DFT results

Within PET-OMAD-S+D3(BJ) (machine-learned potential), Cu2CdSnSe3Te in Cm (biaxially strained by -0.5% in the (010) plane) is found to have a V/N of 24.3 Å3/atom.

Within HSEsol, Zr4CN in Cmmm (biaxially strained by +2% in the (010) plane) is found to have a V/N of 16.6 Å3/atom.

Within r2SCAN+D3(BJ), Hf3Se4Te2 in C2/m (biaxially strained by -4.5% in the (100) plane) is found to have a V/N of 26.8 Å3/atom.

Within GFN1-xTB (tight binding), Al2Ga2As3Sb in Amm2 is found to have a V/N of 23.9 Å3/atom.

Within GGA-PBEsol, BaAgGe3 in I4mm is found to have a V/N of 22.2 Å3/atom.

ZnIn2GeO6 in R-3 was studied in PET-OMat-S+D3(BJ) (machine-learned potential), where its V/N equals 11.3 Å3/atom.

MgBeSe2 in I-42d was studied in DFT-LDA, where its V/N equals 20.4 Å3/atom.

Within MS-B86bl, hexagonal Pd2Ge in P-62m (biaxially strained by -3% in the (0001) plane) is found to have a V/N of 14.7 Å3/atom.

Within r²SCAN, TaRh2 in Cmmm is found to have a V/N of 14.9 Å3/atom.

Ru5Ni in P-6m2 (at 20 GPa) was studied in r2SCAN+rVV10, where its V/N equals 12.3 Å3/atom.

Within GAM, Hg4ZnSe2Te3 in R3m (biaxially strained by -2% in the (11-20) plane) is found to have a V/N of 34.5 Å3/atom.

ZrPdIn in Cmcm was studied in GGA-PBEsol, where its V/N equals 18.9 Å3/atom.